[r²SCAN] rhombohedral MgTi3Ni4 (R-3m): Drude plasma frequency = 2.92 eV, v_F,rms = 2.51 ×10⁵ m/s, ρλ = 15.8 ×10⁻¹⁶ Ω m², minimum plasma frequency = 2.31 eV, largest principal plasma frequency = 3.18 eV, resistivity × MFP along the best axis = 13.5 ×10⁻¹⁶ Ω m²
[r²SCAN] orthorhombic BaCuP2 (Cmcm): Drude plasma frequency = 4.83 eV, v_F,rms = 8.23 ×10⁵ m/s, ρλ = 18.4 ×10⁻¹⁶ Ω m², minimum plasma frequency = 0.94 eV, largest principal plasma frequency = 6.34 eV, resistivity × MFP along the best axis = 11.0 ×10⁻¹⁶ Ω m²
[r²SCAN] shandite Rh3Sn2S2 (R-3m): Drude plasma frequency = 2.22 eV, v_F,rms = 2.55 ×10⁵ m/s, ρλ = 26.4 ×10⁻¹⁶ Ω m², minimum plasma frequency = 2.09 eV, largest principal plasma frequency = 2.48 eV, resistivity × MFP along the best axis = 21.0 ×10⁻¹⁶ Ω m²
[r²SCAN] monoclinic Sr2Co2Ge2C (C2/m): Drude plasma frequency = 2.26 eV, v_F,rms = 2.82 ×10⁵ m/s, ρλ = 29.4 ×10⁻¹⁶ Ω m², minimum plasma frequency = 1.79 eV, largest principal plasma frequency = 2.47 eV, resistivity × MFP along the best axis = 24.8 ×10⁻¹⁶ Ω m²
[r2SCAN+rVV10] monoclinic KCuHfTeSe2 (P2_1/m): Drude plasma frequency = 0.50 eV, v_F,rms = 1.86 ×10⁵ m/s, ρλ = 397 ×10⁻¹⁶ Ω m², minimum plasma frequency = 0.20 eV, largest principal plasma frequency = 0.78 eV, resistivity × MFP along the best axis = 180 ×10⁻¹⁶ Ω m²
[r²SCAN] monoclinic MnPt2Au6 (C2/m): Drude plasma frequency = 4.83 eV, v_F,rms = 6.90 ×10⁵ m/s, ρλ = 16.0 ×10⁻¹⁶ Ω m², minimum plasma frequency = 4.46 eV, largest principal plasma frequency = 5.24 eV, resistivity × MFP along the best axis = 14.1 ×10⁻¹⁶ Ω m²
[r²SCAN] tetragonal Ni6ZnGa (P4/mmm): Drude plasma frequency = 4.90 eV, v_F,rms = 4.22 ×10⁵ m/s, ρλ = 9.76 ×10⁻¹⁶ Ω m², minimum plasma frequency = 4.79 eV, largest principal plasma frequency = 4.96 eV, resistivity × MFP along the best axis = 9.70 ×10⁻¹⁶ Ω m²
[r²SCAN] tetragonal Hf5Ga2Sb (I4/mcm): Drude plasma frequency = 2.92 eV, v_F,rms = 2.78 ×10⁵ m/s, ρλ = 17.3 ×10⁻¹⁶ Ω m², minimum plasma frequency = 2.32 eV, largest principal plasma frequency = 3.18 eV, resistivity × MFP along the best axis = 15.2 ×10⁻¹⁶ Ω m²
[r²SCAN] tetragonal Ni2PtSi (P4/mmm): Drude plasma frequency = 2.51 eV, v_F,rms = 2.85 ×10⁵ m/s, ρλ = 22.8 ×10⁻¹⁶ Ω m², minimum plasma frequency = 2.44 eV, largest principal plasma frequency = 2.55 eV, resistivity × MFP along the best axis = 21.9 ×10⁻¹⁶ Ω m²
[r²SCAN] Y2Ru5GeSi2 (P4/mbm): Drude plasma frequency = 3.21 eV, v_F,rms = 4.50 ×10⁵ m/s, ρλ = 23.2 ×10⁻¹⁶ Ω m², minimum plasma frequency = 2.36 eV, largest principal plasma frequency = 4.45 eV, resistivity × MFP along the best axis = 13.5 ×10⁻¹⁶ Ω m²
[r²SCAN] Na2Cr3Te2Se4 (C2/m): Drude plasma frequency = 1.84 eV, v_F,rms = 3.49 ×10⁵ m/s, ρλ = 52.9 ×10⁻¹⁶ Ω m², minimum plasma frequency = 0.53 eV, largest principal plasma frequency = 2.32 eV, resistivity × MFP along the best axis = 34.0 ×10⁻¹⁶ Ω m²
[r²SCAN] orthorhombic Ca2NiIrZn (Imm2): Drude plasma frequency = 3.91 eV, v_F,rms = 5.51 ×10⁵ m/s, ρλ = 18.8 ×10⁻¹⁶ Ω m², minimum plasma frequency = 3.20 eV, largest principal plasma frequency = 4.43 eV, resistivity × MFP along the best axis = 15.9 ×10⁻¹⁶ Ω m²
[r²SCAN] hexagonal Zr6RuSe2 (P-62m): Drude plasma frequency = 3.50 eV, v_F,rms = 3.68 ×10⁵ m/s, ρλ = 15.9 ×10⁻¹⁶ Ω m², minimum plasma frequency = 2.28 eV, largest principal plasma frequency = 5.13 eV, resistivity × MFP along the best axis = 7.68 ×10⁻¹⁶ Ω m²
[r2SCAN+rVV10] Sr2InSnSe5 (Cmc21): Drude plasma frequency = 1.84 eV, v_F,rms = 2.69 ×10⁵ m/s, ρλ = 45.3 ×10⁻¹⁶ Ω m², minimum plasma frequency = 0.95 eV, largest principal plasma frequency = 2.19 eV, resistivity × MFP along the best axis = 31.7 ×10⁻¹⁶ Ω m²
[r²SCAN] orthorhombic ScFe6In6 (Immm): Drude plasma frequency = 3.44 eV, v_F,rms = 3.59 ×10⁵ m/s, ρλ = 18.2 ×10⁻¹⁶ Ω m², minimum plasma frequency = 3.24 eV, largest principal plasma frequency = 3.62 eV, resistivity × MFP along the best axis = 15.3 ×10⁻¹⁶ Ω m²
[r²SCAN] orthorhombic Au2Al (Pnma): Drude plasma frequency = 5.92 eV, v_F,rms = 10.6 ×10⁵ m/s, ρλ = 15.4 ×10⁻¹⁶ Ω m², minimum plasma frequency = 4.78 eV, largest principal plasma frequency = 6.74 eV, resistivity × MFP along the best axis = 12.2 ×10⁻¹⁶ Ω m²
[r²SCAN] orthorhombic Cu4Ge (Imma): Drude plasma frequency = 6.37 eV, v_F,rms = 8.22 ×10⁵ m/s, ρλ = 10.6 ×10⁻¹⁶ Ω m², minimum plasma frequency = 5.88 eV, largest principal plasma frequency = 6.90 eV, resistivity × MFP along the best axis = 9.18 ×10⁻¹⁶ Ω m²
[r²SCAN] hexagonal CuIn (P6/mmm): Drude plasma frequency = 6.58 eV, v_F,rms = 9.83 ×10⁵ m/s, ρλ = 11.6 ×10⁻¹⁶ Ω m², minimum plasma frequency = 6.30 eV, largest principal plasma frequency = 7.12 eV, resistivity × MFP along the best axis = 10.3 ×10⁻¹⁶ Ω m²
[r²SCAN] Ti3GaCN (P-3m1): Drude plasma frequency = 2.60 eV, v_F,rms = 2.74 ×10⁵ m/s, ρλ = 21.2 ×10⁻¹⁶ Ω m², minimum plasma frequency = 1.44 eV, largest principal plasma frequency = 3.01 eV, resistivity × MFP along the best axis = 15.9 ×10⁻¹⁶ Ω m²
[r²SCAN] Mn3Co2RuAs3 (Amm2): Drude plasma frequency = 3.24 eV, v_F,rms = 3.42 ×10⁵ m/s, ρλ = 17.1 ×10⁻¹⁶ Ω m², minimum plasma frequency = 2.51 eV, largest principal plasma frequency = 3.99 eV, resistivity × MFP along the best axis = 11.6 ×10⁻¹⁶ Ω m²
[r²SCAN] tetragonal ScZr8 (I4/mmm): Drude plasma frequency = 4.51 eV, v_F,rms = 3.48 ×10⁵ m/s, ρλ = 9.19 ×10⁻¹⁶ Ω m², minimum plasma frequency = 4.37 eV, largest principal plasma frequency = 4.79 eV, resistivity × MFP along the best axis = 8.33 ×10⁻¹⁶ Ω m²
[r²SCAN] orthorhombic MnCoP2 (Pmn2_1): Drude plasma frequency = 2.15 eV, v_F,rms = 1.76 ×10⁵ m/s, ρλ = 20.8 ×10⁻¹⁶ Ω m², minimum plasma frequency = 0.97 eV, largest principal plasma frequency = 3.25 eV, resistivity × MFP along the best axis = 10.0 ×10⁻¹⁶ Ω m²
[r2SCAN+rVV10] tetragonal Zr2InBi2 (P4/mbm): Drude plasma frequency = 2.58 eV, v_F,rms = 3.40 ×10⁵ m/s, ρλ = 26.6 ×10⁻¹⁶ Ω m², minimum plasma frequency = 2.39 eV, largest principal plasma frequency = 2.93 eV, resistivity × MFP along the best axis = 19.5 ×10⁻¹⁶ Ω m²
[r²SCAN] Ti3Nb3Ge2Si (P-62m): Drude plasma frequency = 2.03 eV, v_F,rms = 2.27 ×10⁵ m/s, ρλ = 28.5 ×10⁻¹⁶ Ω m², minimum plasma frequency = 1.65 eV, largest principal plasma frequency = 2.20 eV, resistivity × MFP along the best axis = 24.6 ×10⁻¹⁶ Ω m²